Simulation summary

Crystal & Symmetry & Method & Result \\
\hline
Ge6N7 & P6/m & r2SCAN meta-GGA & volume 22.2 Å³/atom \\
InAlS2 & C2/c, #15 & HSE06 hybrid DFT & computed least direct gap 2.32 eV; computed band gap with spin-orbit coupling 2.25 eV \\